[r2SCAN meta-GGA] Ca2PtAl3 (R-3m): bandwidth of hyperbolic dispersion = 0.00 eV, ⟨ε2^inter⟩ (800–2500 nm) = 37
[r2SCAN meta-GGA] monoclinic In2Al (No. 15): bandwidth of hyperbolic dispersion = 0.00 eV, ⟨ε2^inter⟩ (800–2500 nm) = 87
[r2SCAN meta-GGA] tetragonal BaNi8P4 (No. 87): bandwidth of hyperbolic dispersion = 0.00 eV, ⟨ε2^inter⟩ (800–2500 nm) = 39
[r2SCAN meta-GGA] HfTi2Ni (P4/mmm): bandwidth of hyperbolic dispersion = 0.00 eV, ⟨ε2^inter⟩ (800–2500 nm) = 54
[r2SCAN meta-GGA] orthorhombic Ru5Rh (No. 38): bandwidth of hyperbolic dispersion = 0.00 eV, ⟨ε2^inter⟩ (800–2500 nm) = 63
[r2SCAN meta-GGA] orthorhombic Sr2Pd5As4 (No. 69): bandwidth of hyperbolic dispersion = 0.00 eV, ⟨ε2^inter⟩ (800–2500 nm) = 31
[r2SCAN meta-GGA] CaCoRuAs2 (I-4m2): bandwidth of hyperbolic dispersion = 0.00 eV, ⟨ε2^inter⟩ (800–2500 nm) = 24
[r2SCAN meta-GGA] tetragonal Y2MgAu4Al3 (No. 115): bandwidth of hyperbolic dispersion = 0.00 eV, ⟨ε2^inter⟩ (800–2500 nm) = 33
[r2SCAN meta-GGA] orthorhombic Nb3W2Mo (No. 74): bandwidth of hyperbolic dispersion = 0.00 eV, ⟨ε2^inter⟩ (800–2500 nm) = 29
[r2SCAN meta-GGA] YPt2In2 (P-3m1): bandwidth of hyperbolic dispersion = 0.00 eV, ⟨ε2^inter⟩ (800–2500 nm) = 15
[r2SCAN meta-GGA] SrSc4Pd5 (P4/mmm): bandwidth of hyperbolic dispersion = 0.00 eV, ⟨ε2^inter⟩ (800–2500 nm) = 32
[r2SCAN meta-GGA] orthorhombic Zn3In3Ga8 (No. 71): bandwidth of hyperbolic dispersion = 0.00 eV, ⟨ε2^inter⟩ (800–2500 nm) = 110
[r2SCAN meta-GGA] monoclinic AuAs2Te (No. 10): bandwidth of hyperbolic dispersion = 0.00 eV, ⟨ε2^inter⟩ (800–2500 nm) = 46
[r²SCAN+rVV10] orthorhombic BaSr3Ir (No. 63): bandwidth of hyperbolic dispersion = 0.00 eV, ⟨ε2^inter⟩ (800–2500 nm) = 22
[r2SCAN meta-GGA] SrIn4Ga3 (P4/mmm): bandwidth of hyperbolic dispersion = 0.00 eV, ⟨ε2^inter⟩ (800–2500 nm) = 43
[r2SCAN meta-GGA] Mg3Ag3Ga2 (P-62m): bandwidth of hyperbolic dispersion = 0.00 eV, ⟨ε2^inter⟩ (800–2500 nm) = 39
[r2SCAN meta-GGA] orthorhombic Mg2In2Sn3 (No. 65): bandwidth of hyperbolic dispersion = 0.00 eV, ⟨ε2^inter⟩ (800–2500 nm) = 77
[r2SCAN meta-GGA] orthorhombic YPd2Zn (No. 59): bandwidth of hyperbolic dispersion = 0.00 eV, ⟨ε2^inter⟩ (800–2500 nm) = 37
[r2SCAN meta-GGA] La3HfPd12 (P4/mmm): bandwidth of hyperbolic dispersion = 0.00 eV, ⟨ε2^inter⟩ (800–2500 nm) = 6.2
[r2SCAN meta-GGA] ScMg2ZrCu2Au2 (P-4m2): bandwidth of hyperbolic dispersion = 0.00 eV, ⟨ε2^inter⟩ (800–2500 nm) = 34
[r2SCAN meta-GGA] monoclinic PtAuGa2 (No. 12): bandwidth of hyperbolic dispersion = 0.10 eV, ⟨ε2^inter⟩ (800–2500 nm) = 17
[r2SCAN meta-GGA] hexagonal Mg4RuIrSn2 (No. 187): bandwidth of hyperbolic dispersion = 0.00 eV, ⟨ε2^inter⟩ (800–2500 nm) = 21
[r2SCAN meta-GGA] orthorhombic CeFe3B2 (No. 65): bandwidth of hyperbolic dispersion = 0.00 eV, ⟨ε2^inter⟩ (800–2500 nm) = 39
[r2SCAN meta-GGA] orthorhombic Mg5Pt6Ga (No. 71): bandwidth of hyperbolic dispersion = 0.00 eV, ⟨ε2^inter⟩ (800–2500 nm) = 22
[r2SCAN meta-GGA] orthorhombic SrLaCu4 (No. 47): bandwidth of hyperbolic dispersion = 0.00 eV, ⟨ε2^inter⟩ (800–2500 nm) = 33
[r2SCAN meta-GGA] monoclinic Y2Cu7Ga3 (No. 10): bandwidth of hyperbolic dispersion = 0.00 eV, ⟨ε2^inter⟩ (800–2500 nm) = 36
[r²SCAN+rVV10] monoclinic AuSn6Se3S2 (No. 12): bandwidth of hyperbolic dispersion = 0.00 eV, ⟨ε2^inter⟩ (800–2500 nm) = 40
[r2SCAN meta-GGA] monoclinic La3Ir4Ga7 (No. 12): bandwidth of hyperbolic dispersion = 0.00 eV, ⟨ε2^inter⟩ (800–2500 nm) = 44
[r²SCAN+rVV10] rhombohedral Sn4Bi (No. 166): bandwidth of hyperbolic dispersion = 0.00 eV, ⟨ε2^inter⟩ (800–2500 nm) = 54
[r2SCAN meta-GGA] Cu4Zn3 (I4/mmm): bandwidth of hyperbolic dispersion = 0.00 eV, ⟨ε2^inter⟩ (800–2500 nm) = 9.6
[r2SCAN meta-GGA] orthorhombic Cu5AgZn2 (No. 38): bandwidth of hyperbolic dispersion = 0.00 eV, ⟨ε2^inter⟩ (800–2500 nm) = 18
[r2SCAN meta-GGA] Ba2Pt6SnSb (C2/m): bandwidth of hyperbolic dispersion = 0.00 eV, ⟨ε2^inter⟩ (800–2500 nm) = 29